DFT results

| Compound | Space group | Case | Method | Distance of its best site from the core's centre (charge +1) [Å] | Excess Voronoi volume of its best site in the clean core (charge +1) [%] |
|---|---|---|---|---|---|
| GaSb | F-43m | vacant Ga site at the Ga-core 90° Shockley partial dislocation, Burgers vector 1/6⟨112⟩, line along ⟨110⟩, glide plane (111), core structure: glide set, with the double-period reconstruction, one defect per 17.3 Å of line | r2SCAN | 0.9 | -4.4 |